First-principles data

At the DFT-r2SCAN level, GaO2V(11-20) surface (R-3m) (6.9 Å thick film) shows a work function of 3.94 eV.
According to DFT-PBEsol, AsLaORu(100) surface (P4/nmm) (8.2 Å thick film) has a work function of 3.74 eV.